compound, space group, method, remark, net moment [μB/atom]
tetragonal VCu3P2, P4_2/mcm, r2SCAN+rVV10, -, 0.00
trigonal PtVSbS6, P312, r2SCAN+rVV10, the magnetic order is undecided, 0.00
rhombohedral Ba6Ni3Sc2IrO18, R-3m, r2SCAN+U, -, 0.00
orthorhombic Zn2Sn2As3P, Fmm2, r2SCAN+rVV10, -, 0.00
orthorhombic La2PtSe, Cmcm, DFT (r2SCAN), -, 0.00
tetragonal K3FeO2, P4_12_12, DFT (r2SCAN), -, 0.00
monoclinic NaAgO2, C2/m, DFT (r2SCAN), -, 0.00
monoclinic Ag3RhHfO5, C2/m, DFT (r2SCAN), -, 0.00
Co7PtB, F-43m, DFT (r2SCAN), -, 1.29
TiMnRuGe, I-4m2, DFT (r2SCAN), -, 0.00
Ba2Cu2Se3, C2, DFT (r2SCAN), -, 0.00
Mn3P, Pm-3m, DFT (r2SCAN), -, 0.56
trigonal YAuTeS, P3m1, r2SCAN+rVV10, -, 0.00
rhombohedral Bi2Ge2S5, R-3m, r2SCAN+rVV10, -, 0.00
rhombohedral FeAl3C3, R3m, DFT (r2SCAN), -, 0.00
LaLuMgAl, F-43m, DFT (r2SCAN), -, 0.00